DFT results

Q: What does optB88-vdW//rev-vdW-DF2 give for the reaction Hf(CH3)(NH2)Cp2* → Hf(NH2)Cp2* + CH3* on Hf/N-terminated HfN(100) (remark: the same calculation in rev-vdW-DF2 missed its lab check)?
A: The activation energy (E_a) relative to the adsorbed reactant state is 0.59 eV.

Task: estimate the RPBE//rev-vdW-DF2 result for the dissociation of adsorbed N2 into 2 N adatoms on Ir(211) with NH preadsorbed at 9.1 nm⁻² (1.09 nm² cell) (remark: the layer rearranges into a higher form than its reference, and a lower one may exist; the barrier may be too high, as the path starts above the reactants' lowest state; the reactant is unbound in this method, so this means little).
Answer: activation energy (E_a) relative to the adsorbed reactant state 3.06 eV

Q: What does optB88-vdW//rev-vdW-DF2 give for the reaction Al(CH3CH(CH2)CH3)(acac)* → Al(CH3CH(CH2)CH3)* + acac* on Al/Cu-terminated θ-CuAl2(101) (acac: acetylacetonate) (remark: the same calculation in rev-vdW-DF2 missed its lab check)?
A: The activation energy (E_a) relative to the adsorbed reactant state is 1.42 eV.

Q: What does r2SCAN+rVV10//rev-vdW-DF2 give for the reaction Ru(cymene)(tmm)* → Ru(cymene)* + tmm* on Ru(0001) precovered with 7.5 NH per nm² (1.59 nm² cell, cymene: p-cymene, tmm: trimethylenemethane) (remark: the same calculation in rev-vdW-DF2 missed its lab check on clean surfaces' barriers; the layer has a lower arrangement that the search missed; the layer rearranges into a lower form than its reference; only an estimate, as no saddle converged)?
A: The activation energy (E_a) relative to the adsorbed reactant state is 2.51 eV and the TS energy vs. gas-phase reactant is 1.33 eV.